Calculated properties

Within LAK on r2SCAN geometries, an O atom (neighbours Ga at 1.87 Å (which has 4 O), Ga at 2.03 Å (4 O), In at 2.21 Å (5 O), In at 2.28 Å (5 O); 2.63 Å from the defect) at interstitial H (charge -1; as H on metal; nearest metals Ga at 1.6 Å, In at 2.6 Å, Zn at 2.7 Å, In at 3.4 Å and Ga at 3.6 Å) in low-density a-InGaZnO4 (ρ = 4.75 g/cm³) (remark: such values missed their lab check; a learned potential made the glass; usually not the lowest form at this charge) is found to have a quadrupole coupling C_Q of ¹⁷O of -2.61 MHz and a field-gradient asymmetry η of 0.15.